{"compound": "ZnCo3", "space_group": "No. 123", "method": "rev-vdW-DF2", "remark": "without LO-TO splitting", "highest-frequency Γ mode without LO–TO splitting [cm-1]": 269}
{"compound": "Ta2InAl", "space_group": "I-4m2", "method": "MACE-MPA-0 (machine-learned potential)", "lowest optical phonon frequency at Γ (imaginary shown as negative) [cm-1]": 64.36}
{"compound": "RbAgH2Cl4", "space_group": "I222", "method": "DFT (PBEsol)", "remark": "doubtful: two programs disagree under PBEsol; without LO-TO splitting", "highest-frequency Γ mode without LO–TO splitting [cm-1]": 969}
{"compound": "Ga3PSb2", "space_group": "No. 25", "method": "DFT (PBEsol)", "theoretical VBM–CBM gap [eV]": 0.00}
{"compound": "TiGeO4", "space_group": "No. 119", "system": "+2% biaxial strain in the (001) plane, other dimensions held", "method": "PET-OMAD-S (machine-learned potential)", "E_strained − E_unstrained [meV/atom]": 11.62, "mean in-plane normal stress in the tension-positive convention [GPa]": 7.952}
{"compound": "ordered IrGa0.75Al0.25", "space_group": "No. 123", "method": "DFT (PBEsol)", "theoretical VBM–CBM gap [eV]": 0.00}
{"compound": "SnCdNaRbCl6", "space_group": "No. 146", "method": "DFT (r2SCAN)", "E_f [eV per atom]": -1.60}
{"compound": "PdFe3B2", "space_group": "No. 42", "method": "hybrid DFT (HSE06)", "average DOS within approximately ±0.2 eV of the Fermi level [states/eV per atom]": 0.291, "spin polarization ratio near the Fermi energy [%]": -12.28, "maximum local spin moment [Bohr magnetons]": 3.187}
{"compound": "Sc2ZnHfO6", "space_group": "R3", "method": "HLE16", "remark": "doubtful", "direction-averaged hole mass m_h (harmonic mean) [m0]": 2.839}
{"compound": "Ba2Sb", "space_group": "No. 139", "method": "DFT (r2SCAN)", "volume per atom [Å^3/atom]": 43.7}
{"compound": "Cd2Ge2P3As", "space_group": "No. 5", "method": "WC", "direction-averaged hole mass m_h (harmonic mean) [m0]": 0.097}
{"compound": "O (oxygen)", "space_group": "No. 154", "method": "HSE06+D3", "lowest optical phonon frequency at Γ (imaginary shown as negative) [cm-1]": 23.43}
{"compound": "Ba2GeO4 (dibarium germanate)", "space_group": "No. 139", "system": "-1% uniaxial strain along [001]", "method": "MACE-MPA-0 (machine-learned potential)", "lowest optical phonon frequency at Γ (imaginary shown as negative) [cm-1]": 49.44}
{"compound": "SiH3Br (monobromosilane)", "space_group": "No. 36", "system": "at 4 GPa", "method": "MACE-MPA-0+D3(BJ) (machine-learned potential)", "remark": "without LO-TO splitting", "highest-frequency Γ mode without LO–TO splitting [cm-1]": 2219}
{"compound": "AgSeO3", "space_group": "No. 11", "method": "DFT (r2SCAN)", "lowest optical phonon frequency at Γ (imaginary shown as negative) [cm-1]": -71.91}
{"compound": "CuSn2Sb", "space_group": "R3m", "method": "BEEF-vdW", "average DOS within approximately ±0.2 eV of the Fermi level [states/eV per atom]": 0.490}
{"compound": "Mg2Sc6Fe3Co", "space_group": "I4mm", "method": "DFT (PBEsol)", "volume per atom [Å^3/atom]": 17.3}
{"compound": "Cu2Sc2S2TeSe", "space_group": "No. 8", "method": "DFT (r2SCAN)", "theoretical VBM–CBM gap [eV]": 0.58}
{"compound": "MoScN3", "space_group": "No. 40", "method": "M06-2X", "theoretical direct gap E_g,dir [eV]": 5.041}
{"compound": "CdAl2S4 (cadmium aluminum sulfide)", "space_group": "No. 111", "method": "N12", "E_f [eV per atom]": -0.84}
{"compound": "Ca3SbBr3", "space_group": "No. 221", "method": "evGW0@PBEsol", "theoretical VBM–CBM gap [eV]": 3.58}
{"compound": "AgK5O2Po", "space_group": "No. 123", "method": "DFT (PBEsol)", "direction-averaged hole mass m_h (harmonic mean) [m0]": 1.458, "VRH shear modulus G [GPa]": 10.81, "Hill Young's modulus E_H [GPa]": 28.02, "C11 [GPa]": 41.49, "C12 [GPa]": 8.92}
{"compound": "Hg2Be4S3Se3", "space_group": "P3m1", "method": "hybrid DFT (HSE06)", "E_f [eV per atom]": -0.69}
{"compound": "Ca3STe2", "space_group": "I4/mmm", "system": "on the lattice of Sr3STe2", "method": "MN15", "theoretical VBM–CBM gap [eV]": 4.03}